Within r2SCAN+rVV10, a monoclinic CsSbO2(010) slab [C2/c] is found to have a surface energy of 0.2 J/m2.
Within r2SCAN+rVV10, an orthorhombic barium indium nitride Ba2InN(150) slab [Cmcm] is found to have a surface energy of 0.5 J/m2.
Within DFT-r2SCAN, a cubic titanium iron osmium silicide TiFeOsSi(110) slab [F-43m] (without spin polarization) is found to have a surface energy of 2.8 J/m2.
Within DFT-r2SCAN, a rhombohedral potassium thorium protactinium arsenide KTh2PaAs4(0001) slab [R-3m] is found to have a surface energy of 0.5 J/m2.